{"formula": "KTaO3", "sg": "Pm-3m", "xc": "an optimally tuned hybrid (PBE-based, with a spin-orbit correction)", "calculated E_g^dir − E_g (optimally tuned hybrid) [eV]": 0.56}